## GaZn2CaSi(1 0 0) surface (space group I-4m2, No. 119), 4.0 Å slab
HSEsol results
remark: doubtful: it includes the strain energy of another functional's geometry
E_surf: 0.92 J/m²

## LiZrPtGa (space group F-43m), (110) surface, 4.4 Å film
GGA-PBEsol results
E_surf: 1.71 J/m²